- orthorhombic Be3NiCo2 (space group Cmcm), element: Ni: r2SCAN, harmonic RMS displacement of Ni along one axis at 298 K (r2SCAN) 0.058 angstrom
- orthorhombic Be3NiCo (space group Cmcm), element: Ni: r2SCAN, harmonic RMS displacement of Ni along one axis at 298 K (r2SCAN) 0.058 angstrom